α-Al2O3 (space group #167), P_O center, charge 0, spin 1/2, about C2 symmetry, nucleus: Al with 6 O at 1.86 to 1.97 Å, 4.71 Å from the atom with the most spin, mean of 2 alike / HSE06 (remark: the isotropic part lacks core polarization) / ²⁷Al isotropic hyperfine coupling constant: 10.9 MHz / axial hyperfine coupling constant b of ²⁷Al with A∥ = a + 2b: 1.29 MHz